Simulation summary

Within rev-vdW-DF2, an ordered monolayer of the thiol C11H22S (R-SH → RS* + ½ H2, R = undec-10-enyl) on bare (110) surface of RuAl (grafting density 3.99 molecules/nm², 1 per simulation cell) (remark: not checked against measurements; r2SCAN+rVV10's magnetism here may be an artefact) is found to have a reaction energy per molecule relative to the uncoated surface and gas-phase molecules (negative = favorable) of -3.01 eV, an areal reaction energy ΔE/A (uncoated surface and gas as reference, ΔE < 0 favorable) of -12.0 eV/nm² and a substrate work function before coating of 4.97 eV. An O atom (bonded to 3 In at 2.09 to 2.13 Å) in amorphous In-Ga-Zn oxide (In:Ga:Zn = 5:1:6) (defect-free, quenched sample 6) was studied in LAK on r2SCAN geometries (remark: such values missed their lab check; a learned potential made the glass), where its NQCC C_Q for ¹⁷O equals 3.77 MHz. Within PW6B95-D3(BJ)//ωB97X-D3(BJ), the reactant complex of the gas-phase ligand exchange CuI + SiH(CH3)3 → CuH + SiI(CH3)3 (singlet) (remark: not checked against measurements) is found to have a 298 K enthalpy referenced to the isolated reactants of -99.7 kJ mol⁻¹. interstitial Cl in amorphous In-Ga-Zn-O with an In:Ga:Zn atomic ratio of 4:2:3 was studied in HSE06 (remark: a learned potential made the glass; not checked against measurements; a lower hop is often missed; one hop doesn't show how mobile it is), where its standard deviation over sites of the lowest single-hop barrier for Cl migration, charge -1 equals 0.31 eV. Within HSE06 at r2SCAN's lattice, cadmium replacing gallium next to silicon replacing gallium (Cd(Ga)–Si(Ga)) in zinc-blende GaP (No. 216) (charge 0, Cs symmetry, local vibrational mode: the highest of 3, mainly a stretch of P-Si) is found to have a vibrational wavenumber in the harmonic approximation using a cell with 64 sites and a single k point of 486 cm-1. Within r2SCAN+rVV10, the reaction Al-O + HCl → Al-Cl + H-O of one molecule with one Al-O bond in amorphous-phase Al2SiO5 (initial state, molecule next to a typical 1.75 Å bond, attacked Al [4 O], leaving O [1 Si, 2 Al, 116° and 150° to the bond]) (remark: a learned potential made the glass) is found to have a QTAIM charge of the attacked Al center of 2.48 e, a QTAIM charge of the leaving O atom of -1.70 e, a net atomic charge of the molecule's Cl from Bader analysis of -0.39 e and a Bader charge of the transferred hydrogen of 0.32 e. Within r2SCAN on HSE06 geometries, gallium at a substitutional site next to chromium at an interstitial site (Ga(Si)–Cr(i)) in c-Si (charge +1, spin 2, about Cs symmetry, nucleus: Si with 3 Si at 2.34 to 2.39 Å, 1 Ga at 2.45 Å and 1 Cr at 2.76 Å, 2.76 Å from the atom with the most spin) (remark: the isotropic part lacks core polarization) is found to have an isotropic hyperfine constant a(²⁹Si) of -2.97 MHz and an anisotropic ²⁹Si hyperfine constant b (A∥ = a + 2b) of -2.45 MHz. the second transition state in the aqueous cleavage of the Ge-N bond of GeF3-NH2 (a cluster model of the oxidised surface of a nitride of Ge) by HF with H3O⁺ (3 further explicit waters, etchant at 1 mol/L, its parts already together, associative path; at this point: H transfer) was studied in ωB97M-V/SMD//B3LYP-D4, where its Wiberg bond index (WBI) for the Ge-N bond to the departing group equals 0.73, its charge of the central Ge in Knizia's intrinsic atomic orbital scheme equals 1.90 e and its IAO-derived partial atomic charge on the N being displaced equals -0.87 e.